Calculated properties

Be4Sn4P4BiSb3 (No. 1) | r²SCAN | energy of mixing ΔE_mix (reference states: BeSnPBi and BeSnPSb, both in space group Cc): 1.127 meV atom⁻¹